Formula & Space group & System & Functional & Remark & Result \\
\hline
LiCoAs & P4/nmm & (001) surface, 12.3 Å film & r²SCAN & - & N(E) within ~0.2 eV of E_F 0.684 states/eV per atom \\
NiFe & P-6m2 & (11-20) surface, 6.2 Å film & PBEsol & - & N(E) within ~0.2 eV of E_F 1.055 states/eV per atom; highest spin moment of any atom 2.915 μB \\
ordered WSi0.5Ge1.5 & Amm2 & - & PBE & - & N(E) within ~0.2 eV of E_F 0.241 states/eV per atom \\
RhCo2 & P-3m1 & - & PBE & - & N(E) within ~0.2 eV of E_F 1.248 states/eV per atom; mean Fermi speed 3.158 10⁵ m/s; near-E_F spin polarization -46.22 %; G_VRH 109.2 GPa; Young's modulus (Voigt–Reuss–Hill average) 280.2 GPa; C11 396.9 GPa \\
HfZrSe3Te & Pm & sheet, 2 layers & PBEsol & doubtful & N(E) within ~0.2 eV of E_F 0.134 states/eV per atom \\
BiC2V & P3m1 & sheet, 2 layers thick & PBE+D3(BJ) & - & N(E) within ~0.2 eV of E_F 0.523 states/eV per atom \\
C2TiW(10-10) surface & R-3m & 3.5 Å slab & PBEsol & - & N(E) within ~0.2 eV of E_F 0.545 states/eV per atom \\
MoNi4(110) surface & I4/m & 4.1 Å slab & PBE & - & N(E) within ~0.2 eV of E_F 1.440 states/eV per atom \\
actinium & - & (110) film, roughly 10 Å in thickness, outermost Ac sites occupied by Pb & r²SCAN & doubtful & N(E) within ~0.2 eV of E_F 1.086 states/eV per atom \\
tantalum digermanide & P6_222 & - & PBE & - & N(E) within ~0.2 eV of E_F 0.383 states/eV per atom \\
PtSe3TeTi & Pm & sheet, 2 layers thick & optB88-vdW & - & N(E) within ~0.2 eV of E_F 0.182 states/eV per atom \\
LaSn2 & Cmmm & (100) surface, 4.5 Å film & revPBE & - & N(E) within ~0.2 eV of E_F 0.822 states/eV per atom \\
NRe2(10-10) surface & P6_3/mmc & 7.4 Å slab & PBEsol & - & N(E) within ~0.2 eV of E_F 0.648 states/eV per atom \\
SrPd2Ge2 & I4/mmm & (100) surface, 8.7 Å film & WC & - & N(E) within ~0.2 eV of E_F 0.585 states/eV per atom \\
WRuO4 & Cmmm & - & PBE & - & N(E) within ~0.2 eV of E_F 0.462 states/eV per atom \\
CuNiSeTe & R3m & - & BLYP & - & N(E) within ~0.2 eV of E_F 0.573 states/eV per atom; mean Fermi speed 5.336 10⁵ m/s \\
BaH6Pb & R-3m & - & PBE+D3(BJ) & doubtful & N(E) within ~0.2 eV of E_F 0.019 states/eV per atom \\
ZrTiW2N2 & Amm2 & - & r²SCAN & doubtful: the cell's symmetry or starting geometry may have kept it from a lower structure & N(E) within ~0.2 eV of E_F 0.663 states/eV per atom \\
L10 AgAu & P4/mmm & - & PBE & - & N(E) within ~0.2 eV of E_F 0.246 states/eV per atom; mean Fermi speed 11.47 10⁵ m/s \\
Cu2TlTe2 & I4/mmm & (100) surface, 3.9 Å film & PBEsol & - & N(E) within ~0.2 eV of E_F 0.471 states/eV per atom \\
AlOs2Ta(110) surface & Fm-3m & 6.5 Å slab & PBE & - & N(E) within ~0.2 eV of E_F 0.819 states/eV per atom \\
tetragonal WSi2 & I4/mmm & (110) surface, 11.3 Å film & PBEsol & - & N(E) within ~0.2 eV of E_F 0.473 states/eV per atom \\
C3Ta2V(010) surface & Immm & 8.7 Å slab & PBE & doubtful & N(E) within ~0.2 eV of E_F 0.382 states/eV per atom \\
Ag2Pd(100) surface & C2/m & 6.9 Å slab & PBEsol & - & N(E) within ~0.2 eV of E_F 0.391 states/eV per atom \\